First-principles data

We ran a search for hops corrected in HSE06 (with a learned potential, which alone relaxed some or all structures) on SrCu3Sn4O12 in Im-3 (remark: here with no correction for the supercell's size) and found that its HSE06 hybrid-functional 3D percolation barrier for oxygen vacancy hopping is 0.93 eV.
When RuCoSrO5 in C2/c, No. 15 is calculated with HSE06 (on a learned potential's structures, which DFT didn't relax again where its forces were small, with any size correction from that potential's own relaxations, and in HSE06's lattice), the HSE06 hybrid-functional 3D percolation barrier for oxygen vacancy hopping is 1.45 eV.
When pyrochlore Lu2Ge2O7 is calculated with HSE06 (on a learned potential's structures, which DFT didn't relax again where its forces were small, with any size correction from that potential's own relaxations, and in HSE06's lattice) (remark: here with no correction for the supercell's size), the HSE06 hybrid-functional 3D percolation barrier for oxygen vacancy hopping is 0.53 eV.
When ScLa3O6 in R-3, No. 148 is calculated with HSE06 (on a learned potential's structures, which DFT didn't relax again where its forces were small, with any size correction from that potential's own relaxations, and in HSE06's lattice) (remark: here with no correction for the supercell's size), the HSE06 hybrid-functional 3D percolation barrier for oxygen vacancy hopping is 0.70 eV.
When Ti2VO6 in P42/mnm is calculated with HSE06 (on a learned potential's structures, which DFT didn't relax again where its forces were small, with any size correction from that potential's own relaxations, and in HSE06's lattice) (remark: here with no correction for the supercell's size), the HSE06 hybrid-functional 3D percolation barrier for oxygen vacancy hopping is 1.63 eV.
When CaCu3Sn4O12 in Im-3 (ion: O, by: vacancy, directions: 3) is calculated with a search for hops corrected in HSE06 (with a learned potential, which alone relaxed some or all structures) (remark: here with no correction for the supercell's size), the HSE06 hybrid-functional 3D percolation barrier for oxygen vacancy hopping is 0.78 eV.
We ran a search for hops corrected in HSE06 (with a learned potential, which alone relaxed some or all structures) on La2Ba2O5 in C2/m, No. 12 (ion: O, by: vacancy, directions: 3) (remark: here with no correction for the supercell's size) and found that its HSE06 hybrid-functional 3D percolation barrier for oxygen vacancy hopping is 1.79 eV.
We ran a search for hops corrected in HSE06 (with a learned potential, which alone relaxed some or all structures) on Sr4Ti3Nb2O15 in R-3m (ion: O, by: vacancy, directions: 3) (remark: here with no correction for the supercell's size) and found that its HSE06 hybrid-functional 3D percolation barrier for oxygen vacancy hopping is 0.61 eV.
When pyrochlore In2Mn2O7 is calculated with a search for hops corrected in HSE06 (with a learned potential, which alone relaxed some or all structures) (remark: here with no correction for the supercell's size), the HSE06 hybrid-functional 3D percolation barrier for oxygen vacancy hopping is 0.79 eV.